| Formula | Symmetry | System | Theory | Computed Eg (direct) [eV] |
|---|---|---|---|---|
| ordered SrZr0.5Ti0.5O3 | Pmm2 | at p = 4 GPa | r2SCAN | 3.153 |
| ScGe2SbTe5 | P3m1 | - | HSE06 | 0.677 |
| Sr2HfSnO6 | I4/m | - | PBE0 | 6.619 |
| BrF3 | Cmc2_1 | (001) plane strained biaxially by +1% | GW (G0W0 from PBE) | 5.592 |